r²SCAN run on BeZnSTe (No. 160), -0.8% [0001] uniaxial strain finished: E(ε) − E(0) = 0.536 meV atom⁻¹, applied uniaxial stress (σ > 0 for tension) = -0.999 GPa
rev-vdW-DF2 run on Ni2AuIn (No. 123), using the Pd2AuIn cell parameters finished: net spin moment = 0.00 μB per atom